Computed values

Q: What does DFT (LDA) give for the (110) surface plane of Cl2 Cs1 in I4/mmm, #139 (film thickness 10.0 Å) (remark: doubtful: it includes the strain energy of another functional's geometry)?
A: The surface energy is 0.12 J/m2.